DFT results

crystal, symmetry, case, theory, remark, result
isolated system of two neutral beryllium atoms, -, "pair potential normalized to the Coulomb repulsion of the bare nuclei, lowest electronic state obtained", scalar-relativistic r2SCAN, not checked against measurements, screening function χ at an internuclear separation of 0.05 Å 0.763; screening function χ at an internuclear separation of 0.07 Å 0.693; screening function χ at an internuclear separation of 0.1 Å 0.608; screening function χ at an internuclear separation of 0.125 Å 0.552; screening function χ at an internuclear separation of 0.15 Å 0.505; screening function χ at an internuclear separation of 0.2 Å 0.425
Ti (titanium), P6_3/mmc, "close-packed ledges of alternating A and B character on the (0001) surface plane, average of the two alternating single-layer steps on the unreconstructed stepped (01-19) surface with 11.3 Å wide terraces", LDA on rescaled PBEsol geometries, the same calculation in r2SCAN+rVV10 missed its lab check, step formation energy E_step per unit cell along the step 249 meV; step energy per unit length 86.9 meV/Å
Al(iPr-amd)(CH3)2 adsorbed on Al-terminated θ-CuAl2(001), -, "iPr-amd: N,N'-diisopropylacetamidinate", optB88-vdW//rev-vdW-DF2, the same calculation in rev-vdW-DF2 missed its lab check on binding energies, adsorption free energy in the harmonic approximation at 200 °C and 10 Pa 0.58 eV; adsorption free energy in the harmonic approximation at 300 °C and 10 Pa 0.95 eV; adsorption free energy in the harmonic approximation at 400 °C and 10 Pa 1.31 eV
"methylated amorphous SiO2 (a model of SiOCH), with 2.8 Si-CH3 and 1.4 OH per nm²", -, "reaction Hacac → acac* + H* (by O-H scission, opening one of the surface's Si-O bonds; Hacac = acetylacetone (enol)), 1.45 nm² cell", ωB97M-V//r2SCAN+rVV10, r2SCAN+rVV10 missed its lab check on barriers; a lower path may exist; one patch of a glass that a learned potential made; the slab may have a lower form, surface reaction barrier starting from the adsorbed state 1.67 eV; E_TS relative to the separated reactants 0.80 eV